Calculated properties

- Zr2GaBi3 intermetallic (P-4m2): r²SCAN formation energy -0.38 eV/atom
- LaAs5 (lanthanum arsenide) (P2_1/m): r²SCAN formation energy -0.59 eV/atom